Computed values

* PH3 adsorbed on fluorinated rutile GeO2(110), with 5.6 terminal F and 5.6 bridging F per nm², coverage 0.93 per nm², intact: r2SCAN+rVV10 nearest nonbonded approach of adsorbate P to surface F 3.18 Å, largest P-H bond length change, adsorbed minus free molecule -0.005 Å